Computed values

[r²SCAN] BaAcO2I (I4mm): volume per atom = 27 Å³ per atom
[PBEsol] orthorhombic Zr3Mo (Immm, no. 71): volume per atom = 20 Å³ per atom
[BEEF-vdW] ScPt6Cu (P4/mmm): volume per atom = 16 Å³ per atom
[SCAN+rVV10] trigonal LiZnBiF6 (P3, no. 143): volume per atom = 11 Å³ per atom